Computed values

Calculations on a neutral Al-site vacancy in monoclinic AlAsSe3 (C2/m) (30-atom cell) with r2SCAN+D3(BJ) yield a computed widest gap near the Fermi level of 0.844 eV and a computed gap between filled and empty levels of 0.049 eV. With rVV10, we obtain for a neutral Te interstitial in Hf3Sn2Se5Te5 (P1) (30-atom cell) a density of states within about 0.4 eV of the Fermi level of 0.332 states/eV per atom.